H-passivated GaP(001) with a 2×2 reconstruction, neutral N atom on P's site, one H per dimer, 1.18 nm² cell | r2SCAN+rVV10 | mean length of the N atom's bonds to the host (in the top atomic layer (a covered site)): 2.03 Å | mean length of the N atom's bonds to the host (in the top atomic layer (a threefold site next to one anion)): 1.87 Å | average N–host bond length for N in the third atomic layer: 2.01 Å | average bond length between N and its host neighbors in the fifth atomic layer: 2.04 Å | mean length of the N atom's bonds to the host (in the seventh atomic layer): 2.04 Å | mean nitrogen–host bond length in the ninth atomic layer: 2.05 Å
surface step Al(CH3)2Cl(ads) → Al(CH3)Cl(ads) + CH3(ads) on Al/Ir-terminated IrAl(110) with a preadsorbed F coverage of 9.8 nm⁻², supercell area of 1.02 nm² | rev-vdW-DF2 (remark: this method missed its lab check on clean surfaces' barriers; the layer has a lower arrangement that the search missed; the barrier may be too high, as the path starts above the reactants' lowest state; the saddle has no imaginary mode on a rigid slab; the surface itself rearranges; the layer rearranges into a higher form than its reference, and a lower one may exist; the search may have missed a lower arrangement of the layer; may include a further rebuilding of the surface; an earlier saddle may be higher; the clean surface's value is doubtful; further bonds break past the saddle) | E_TS(covered) − E_TS(clean), both relative to the gas phase: -0.28 eV
diamond(100)-(2×1), with one H on each dimer atom, band of the C-H stretch of CH bonded to three C (16 modes per cell), 1.0 nm² cell | r2SCAN+rVV10 (remark: not checked against measurements) | IR intensity per cell with the field normal to the surface: 160 km/mol
amorphous In-Zn-O with In:Zn = 1:1, Zn atom (bonded to 4 O; 3.71 Å from the defect) at an O vacancy holding one H (charge -1; as H on metal; the missing O was bonded to 1 In and 2 Zn; nearest metals Zn at 1.8 Å, In at 2.4 Å, Zn at 2.4 Å, In at 3.4 Å and Zn at 3.7 Å) | DFT-r2SCAN (remark: not checked against measurements; a learned potential made the glass; it may ionize in a larger cell; metals trap two of the electrons, and in HSE06 such forms are almost never as stable as charge +1; without the cell's charged background, about 0.2 eV higher per unit of positive charge; with the core hole its sign may differ) | initial-state Zn 1s core-level shift (CLS) from the mean Zn binding energy in the defect-free film: -0.13 eV | initial-state contribution to the Zn 1s binding energy shift, referenced to the same atom with no defect present: -0.07 eV
gaseous V(O)Et3, name: triethyloxovanadium | ωB97M-V//ωB97X-D3(BJ) | V 3d character of the excess-electron orbital in the relaxed anion: 85 % | C 2p character of the excess-electron orbital in the relaxed anion: 5 % | root-mean-square radius of the excess electron's orbital at the optimized anion geometry: 1.2 Å
monoclinic ZrO2, Y-on-Zr substitution (Y_{Zr}), charge +1, spin 1, about C1 symmetry, nucleus: O with 2 Zr at 2.12 to 2.14 Å, 1 O at 2.26 Å and 1 Y at 2.26 Å, 2.65 Å from the atom with the most spin | DFT-HSE06 (remark: a lower, rearranged state exists) | isotropic part of the ¹⁷O hyperfine tensor: -33.1 MHz | ¹⁷O anisotropic hfi parameter (A∥ − a)/2: -36.8 MHz | C_Q(¹⁷O): -8.43 MHz | EFG asymmetry parameter η: 0.18 | net unpaired spin inside the atomic Voronoi polyhedron: 0.470 electrons | s-orbital spin population in the atom's PAW sphere: 0.011 electrons
formation of Ir(CH2CHCH2)(CO)2* and CO* from Ir(CH2CHCH2)(CO)3* on iridium (211) precovered with NH at an areal density of 7.7 × 10¹⁴ cm⁻², supercell area of 1.82 nm² | harmonic transition-state theory on RPBE//rev-vdW-DF2 (remark: may be too fast, as any rise to the separated fragments isn't counted) | log10 of the unblocked reaction probability per gas-surface encounter at 300 °C (no blocking by the layer): -7.0
AlN, Hf-on-Al substitution (Hf_{Al}), charge 0, spin 1/2, about Cs symmetry, nucleus: Al with 4 N at 1.87 to 1.89 Å, 3.26 Å from the atom with the most spin | PBEsol on HSE06 geometries | ²⁷Al quadrupolar coupling constant: 1.45 MHz | net unpaired spin inside the atomic Voronoi polyhedron: 0.011 electrons
amorphous InGaZnO_x (In/Ga/Zn molar ratio 1/2/1), Ga atom (neighbours O at 1.84, 1.86, 1.94, 2.11 and 2.17 Å; nearest metal Ga at 2.87 Å; 3.05 Å from the defect) at an O vacancy (charge +2; the missing O was bonded to 1 In and 2 Ga; nearest metals In at 2.4 Å, Ga at 2.4 Å, Zn at 2.7 Å, Zn at 2.8 Å and Zn at 3.0 Å) | HSE06 on r2SCAN geometries (remark: such values missed their lab check; a learned potential made the glass) | ⁷¹Ga C_Q: 18.2 MHz | EFG asymmetry parameter η: 0.29
the reaction Al(N(CH3)2)F* → AlF* + N(CH3)2* on Al/Ru-terminated RuAl(110) | rev-vdW-DF2 | aluminum-nitrogen distance in the activated complex (bond being broken): 2.25 Å | magnitude of the imaginary vibrational wavenumber at the saddle point, slab kept rigid: 105 1/cm | net Bader charge of the adsorbate at the transition state: 0.35 e | ZPE correction to E_a,fwd: -0.05 eV
gaseous Pd(CO)3, name: tricarbonylpalladium | binary-encounter-Bethe (BEB) theory on G0W0 levels//ωB97X-D3(BJ) (remark: not checked against measurements) | total ionization cross section at an incident electron energy of 70 eV: 15.0 Å² | total ionization cross section at an incident electron energy of 100 eV: 15.2 Å² | total ionization cross section at an incident electron energy of 200 eV: 13.0 Å² | total ionization cross section at an incident electron energy of 500 eV: 8.09 Å² | total ionization cross section at an incident electron energy of 1000 eV: 5.03 Å²
4H-SiC (P63mc, No. 186), vacancy–S defect pair (Vac_{Si}–S_{C}), Si_h–C_k site pair, total magnetization 1 μ_B (q = +1) and 2 μ_B (q = 0) | DFT-r2SCAN (remark: the spin is unsure; may be a broken-symmetry spin state; such values missed their lab check) | emission FWHM at 0 K for electron capture in charge state +1: 0.31 eV | PL band width W(0 K) for hole capture by the 0 state: 0.35 eV
decomposition of surface-bound CH3CH2I to surface-bound CH3CHI and H on Mo(110) with 2.7 coadsorbed CH2CHCH2 per nm², supercell area of 1.12 nm² | r2SCAN+rVV10//rev-vdW-DF2 (remark: the same calculation in rev-vdW-DF2 missed its lab check on clean surfaces' barriers; the barrier may be too high, as the path starts above the reactants' lowest state; a reactant or product has no intact minimum; further bonds break past the saddle) | activation barrier relative to the adsorbed reactant: 0.86 eV
reaction CrO2Cl2 + CH3CH(CH3)OH → CrO2(CH3CH(CH3)O)Cl + HCl in the gas phase | transition-state theory with Eckart tunneling on PW6B95-D3(BJ)//ωB97X-D3(BJ) (remark: the same calculation in ωB97M-V missed its lab check on rates) | log10 of the high-pressure-limit rate constant (cm³ molecule⁻¹ s⁻¹) at 100 °C: -22.8 | log10 of the high-pressure-limit rate constant (cm³ molecule⁻¹ s⁻¹) at 200 °C: -21.3 | log10 of the high-pressure-limit rate constant (cm³ molecule⁻¹ s⁻¹) at 300 °C: -20.2 | log10 of the high-pressure-limit rate constant (cm³ molecule⁻¹ s⁻¹) at 400 °C: -19.5
intermediate in the aqueous cleavage of the Ge-O bond of Ge(GeH3)(OH)2-OGeH3 (a cluster model of germanium's native oxide) by water, 3 further explicit waters, in pure water, associative path; at this point: adduct | B3LYP-D4/C-PCM | d(Ge–O) for the bond to the leaving group: 2.363 Å
hydroxylated α-Al2O3(0001), with 15.3 bridging OH per nm², surface Al atom (bonded to 5 O; 1.4 Å below the adsorbate-free surface's top heavy atom) beside the adsorbed product of the step O-H* + WCl5 → O-WCl4* + HCl, coverage 0.73 per nm² | r2SCAN ΔSCF on r2SCAN+rVV10 geometries (remark: its lab check passed, but had no case like this; its calibration, in a metal, may not carry over; the product may have lower forms) | Al 2p3/2 core-level binding energy (CLBE, from the surface's pre-adsorption vacuum level, aligned to one measured peak): 78.03 eV